DFT (PBEsol) gives Cl diffusion in the Σ9 symmetric tilt grain boundary of fcc Rh with (114) boundary plane and [1-10] tilt axis (remark: the same calculation in r2SCAN missed its lab check) a segregation energy from its most stable site in bulk Rh (negative if bound) of -0.82 eV.